Compound, Case, Method, Remark, Calculated electronic gap of the cell at k = 0 before the gas molecule enters [eV], Calculated zone-centre energy gap of the cell before the neighbouring molecule reacts [eV]
a-Ta2O5, "reaction Ta-O + HBr → Ta-Br + H-O of one molecule with one Ta-O bond, one bond chosen for a low-lying TS, d(Ta–O) = 2.01 Å, ∠Ta–O–Ta = 100° and 141° from this bond, 5 O on the attacked Ta, 3 Ta on the leaving O", r²SCAN+rVV10, a learned potential made the glass, 3.70, 3.26